formula  symmetry  case  method  remark  E_form (E_F at midgap) [eV]  thermodynamically stable charge state at E_F = E_VBM + E_g/2 [e]  formation energy (charge +2, Fermi level at VBM) [eV]  formation energy (charge +1, Fermi level at VBM) [eV]  formation energy (charge 0, Fermi level at VBM) [eV]
alpha-stannous oxide  P4/nmm, tetragonal  Mn at an interstitial site (Mn_i), using elemental reference phases for the atomic chemical potentials  HSE  an unsure finite-size correction; a lower state may be missing; a hybrid suits this metal reservoir poorly; not checked against measurements  1.84  1  1.67  1.67  1.85